Calculated properties

DFT (r2SCAN) run on Y4PbGe3O14 (R-3m) finished: electronic permittivity by r2SCAN = 4.33
DFT (r2SCAN) run on ZnTe2O5 (Pbcn) finished: calculated Kane energy of the transition across the least direct gap = 0.00 eV
r2SCAN with independent particles and HSE06's gap, at 589 nm run on Sn3F8 (C2/m) finished: birefringence at 589 nm, if that lies below the direct gap = 0.048, refractive index at 589 nm, if that lies below the direct gap = 1.70
DFT (r2SCAN) run on CuFe2Ge (P4/mmm) finished: volume = 12 Å³/atom